Simulation summary

With r2SCAN, we obtain for Zr3GeAs5 (Pm) a magnetic moment of 0.00 μB/atom. Calculations on ZnCs2Se2 (Ibam, #72) with r²SCAN+rVV10 yield a magnetic moment of 0.00 μB/atom. With r2SCAN, we obtain for Zr3MgO (Cmcm, #63) a magnetic moment of 0.00 μB/atom. Calculations on Zn2TiO4 (Imma) with r2SCAN yield a magnetic moment of 0.00 μB/atom. With r²SCAN+rVV10, we obtain for ditungsten boride (I4/mcm, #140) a magnetic moment of 0.00 μB/atom. With r2SCAN, we obtain for PdMgLaSi2 (I-4m2, #119) a magnetic moment of 0.00 μB/atom. With r2SCAN, we obtain for HfSc2N2 (R-3m, #166) a magnetic moment of 0.00 μB/atom. Calculations on In4Se3S (P63mc, #186) with r²SCAN+rVV10 yield a magnetic moment of 0.00 μB/atom.